Calculated properties

- TiMnGe (No. 189), double counting: fixed, kelvin: 600: PBEsol+DMFT at 600 K with a fixed double counting, paramagnetic theoretical paramagnetic-phase band gap from dynamical mean-field theory 0.0 eV, long-lived local magnetic moment (DMFT) 2.10 μ_B, equal-time local moment from DMFT 2.77 μ_B
- Fe3Ni (Pm-3n): r2SCAN meta-GGA formation energy per atom 0.0 eV per atom
- YbCd7Al4As4S8 (R3m): r2SCAN+rVV10 incompressibility 65 GPa
- MgWRh$_2$ (No. 123): r2SCAN meta-GGA magnetic moment per atom 0.0 μB/atom
- Fe$_2$CuGe (No. 164): r2SCAN meta-GGA magnetic moment per atom 1.3 μB/atom
- FeIr (No. 166): r2SCAN meta-GGA largest site-resolved magnetic moment 3.06 μ_B, J$_s$ 0.00 T, absolute DOS spin polarization at E$_F$ 0.00 %, lowest energy among non-FM spin configurations, referenced to FM -119 meV per magnetic atom
- AlNbO$_3$ (No. 2): r2SCAN meta-GGA formation energy per atom -2.9 eV per atom
- Hf$_6$AlP$_2$ (No. 174): r2SCAN+rVV10 mass per unit volume 11.62 g cm⁻³, energy relative to the most stable decomposition products 16 meV per atom, cohesive energy of the solid 6.52 eV per atom, density of states at the Fermi level 0.36 per eV per atom
- SrAl$_2$ZrO$_6$ (No. 15): r2SCAN meta-GGA magnetic moment per atom 0.0 μB/atom
- PdB3 (P63/mmc): r2SCAN meta-GGA mass per unit volume 6.85 g cm⁻³, energy relative to the most stable decomposition products 324 meV per atom, cohesive energy of the solid 5.45 eV per atom, density of states at the Fermi level 0.23 per eV per atom
- CuGaO$_3$ (No. 161): r2SCAN meta-GGA average volume per atom 10 Å3/atom
- Cd$_2$Ti$_4$N$_3$ (No. 166): r2SCAN meta-GGA shear modulus μ 101 GPa, E-modulus 251 GPa
- Bi$_2$GeS$_5$ (No. 14): r2SCAN+rVV10 formation energy per atom -0.4 eV per atom
- LaF (P-3m1): r2SCAN meta-GGA formation energy per atom -3.0 eV per atom
- Cu$_2$NiWS$_5$ (No. 72): HSE06+D3 magnetic moment per atom 0.0 μB/atom
- Sc$_3$Se$_3$S (No. 214): r2SCAN+rVV10 mass per unit volume 4.42 g cm⁻³, energy relative to the most stable decomposition products 26 meV per atom, cohesive energy of the solid 5.43 eV per atom, density of states at the Fermi level 0.41 per eV per atom